According to PET-OMAD-S (machine-learned potential), orthorhombic Zr<sub>2</sub>CN in Imma has an energy relative to the R-3m ordering of 2.030 meV/atom.